O9 P2 Ti2 [P-1], nitrogen at the oxygen position, site 2i at 0.1 0.24 0.21 by HSE06 hybrid DFT -> transition level above valence band (+1/0) 1.24 eV, transition level below conduction band (+1/0) 3.56 eV, transition level above valence band (0/-1) 2.11 eV, transition level below conduction band (0/-1) 2.69 eV
2H-tin disulfide [P-3m1], iron at the tin position by HSE06 hybrid DFT (remark: further charges may be stable) -> transition level above valence band (+4/+2) 0.44 eV, transition level below conduction band (+4/+2) 1.96 eV, transition level above valence band (+2/0) 0.48 eV, transition level below conduction band (+2/0) 1.92 eV, transition level above valence band (0/-1) 1.37 eV, transition level below conduction band (0/-1) 1.03 eV
beta-silicon nitride [P63/m], magnesium-germanium pair (Mg_Si–Ge_Si) by HSE06 hybrid DFT -> transition level above valence band (0/-1) 0.66 eV, transition level below conduction band (0/-1) 5.12 eV
F3 O1 Sb1 [P-1], fluorine vacancy, site 2i at 0.4 0.13 0.27 by HSE06 hybrid DFT -> transition level above valence band (+1/0) 3.00 eV, transition level below conduction band (+1/0) 1.90 eV, transition level above valence band (0/-1) 3.12 eV, transition level below conduction band (0/-1) 1.78 eV
Cu1 O6 Y3 [P-1], yttrium vacancy, site 2i at 0.39 0.47 0.73 by r²SCAN with HSE06 band edges (remark: further charges may be stable) -> transition level above valence band (-1/-2) 1.73 eV, transition level below conduction band (-1/-2) 0.53 eV, transition level above valence band (-2/-3) 1.79 eV, transition level below conduction band (-2/-3) 0.46 eV
Hf3 O8 Ti1 [P-1], native oxygen interstitial by HSE06 hybrid DFT -> transition level above valence band (+2/+1) 0.99 eV, transition level below conduction band (+2/+1) 3.68 eV, transition level above valence band (+1/0) 1.11 eV, transition level below conduction band (+1/0) 3.55 eV, transition level above valence band (0/-2) 2.39 eV, transition level below conduction band (0/-2) 2.28 eV
rutile GeO2 [P42/mnm], As on Ge's site next to N on O's site by r2SCAN meta-GGA (remark: As_Ge–N_O(+4) has rearranged away from the named sites; As_Ge–N_O(+4) may not be converged) -> transition level above valence band (+4/+1) -0.83 eV
S1 Te4 Zn5 [Imm2], iron at the zinc position, site 2a at 0 0 0 by r²SCAN+rVV10 with HSE06 band edges -> transition level above valence band (+1/0) 0.04 eV, transition level below conduction band (+1/0) 1.93 eV, transition level above valence band (0/-1) 1.52 eV, transition level below conduction band (0/-1) 0.45 eV
rocksalt strontium selenide, lithium in an interstitial position by HSE06 hybrid DFT -> transition level above valence band (+1/0) 3.02 eV, transition level below conduction band (+1/0) 0.05 eV
hafnium oxide [Pca21], vacancy-titanium pair (V_Hf–Ti_Hf) by HSE06 hybrid DFT (remark: Ti_Hf–v_Hf(+2) can rearrange into a lower defect; the host may rearrange around Ti_Hf–v_Hf(+2); the host may rearrange around Ti_Hf–v_Hf(0); Ti_Hf–v_Hf can rearrange into a lower defect) -> transition level above valence band (+2/0) 0.51 eV, transition level below conduction band (+2/0) 5.57 eV
Cd1 S3 Zn2 [Cc], sulfur-on-zinc antisite, site 4a at 0.0 0.25 0.5 by HSE06 hybrid DFT -> transition level above valence band (+2/+1) 0.17 eV, transition level below conduction band (+2/+1) 2.65 eV, transition level above valence band (+1/0) 0.82 eV, transition level below conduction band (+1/0) 2.00 eV, transition level above valence band (0/-1) 1.89 eV, transition level below conduction band (0/-1) 0.93 eV
silicon, chlorine-tellurium pair (Cl_i–Te_Si) by r2SCAN meta-GGA (remark: Te_Si–Cl_i(+3) is lower with its parts further apart; at or just beyond a band edge in HSE06) -> transition level above valence band (+3/+1) -0.27 eV
half-Heusler HfCoSb [F-43m], nitrogen at the antimony position by r²SCAN with HSE06 band edges (remark: further charges may be stable) -> transition level above valence band (+2/-1) 0.30 eV, transition level below conduction band (+2/-1) 1.17 eV, transition level above valence band (-1/-2) 0.85 eV, transition level below conduction band (-1/-2) 0.63 eV, transition level above valence band (-2/-3) 0.99 eV, transition level below conduction band (-2/-3) 0.49 eV
y-yttrium disilicate, aluminum at the silicon position, site 2e at 0.15 0.25 0.57 by r²SCAN with HSE06 band edges (remark: further charges may be stable) -> transition level above valence band (0/-1) 1.62 eV, transition level below conduction band (0/-1) 5.45 eV
alpha-Al2O3 [R-3c], N on O's site next to Y on Al's site by r2SCAN meta-GGA (remark: N_O–Y_Al(+4) may not be converged; the host may rearrange around N_O–Y_Al(+3); the host may rearrange around N_O–Y_Al(+4)) -> transition level above valence band (+4/+3) -0.34 eV
Ca1 Cu1 Se2 Te1 Y1 [Cmcm], tellurium vacancy by HSE06 hybrid DFT (remark: further charges may be stable) -> transition level above valence band (+2/0) 0.52 eV, transition level below conduction band (+2/0) 0.94 eV
La2 O6 W1 [Pmn21], ytterbium at the lanthanum position, site 2a at 0 0.04 0 by r²SCAN with HSE06 band edges -> transition level above valence band (+1/0) 0.87 eV, transition level below conduction band (+1/0) 3.47 eV, transition level above valence band (0/-1) 3.36 eV, transition level below conduction band (0/-1) 0.98 eV
antiperovskite Sr3GeO [Pnma], lanthanum at the strontium position, site 4c at 0.01 0.25 0.06 by HSE06 hybrid DFT -> transition level above valence band (+1/0) 0.73 eV, transition level below conduction band (+1/0) 0.00 eV
Cd3 Mg1 Se4 [P-43m], magnesium vacancy by HSE06 hybrid DFT (remark: further charges may be stable) -> transition level above valence band (+2/0) 0.70 eV, transition level below conduction band (+2/0) 1.34 eV, transition level above valence band (0/-2) 0.97 eV, transition level below conduction band (0/-2) 1.06 eV
Ag1 Cd1 In1 Se3 [Cm], cadmium-on-indium antisite by HSE06 hybrid DFT -> transition level above valence band (0/-1) 0.02 eV, transition level below conduction band (0/-1) 0.72 eV
PZT 50/50 [R3m], molybdenum in an interstitial position by DD-RSH-CAM (remark: further charges may be stable) -> transition level above valence band (+1/-1) 3.77 eV, transition level below conduction band (+1/-1) 0.59 eV
La2 O4 [C2/m], carbon at the oxygen position, site 4i at 0.43 0 0.57 by DD-RSH-CAM -> transition level above valence band (-1/-2) 5.37 eV, transition level below conduction band (-1/-2) 1.29 eV
zincblende SiGe [F-43m], hydrogen-carbon pair (H_i–C_Si), an ordered alloy by r2SCAN meta-GGA (remark: C_Si–H_i(-1) can rearrange into a lower defect; C_Si–H_i can rearrange into a lower defect) -> transition level above valence band (0/-1) 0.67 eV
chalcopyrite magnesium silicon arsenide, aluminum at the magnesium position by HSE06 hybrid DFT (remark: further charges may be stable) -> transition level above valence band (+1/0) 1.77 eV, transition level below conduction band (+1/0) 0.04 eV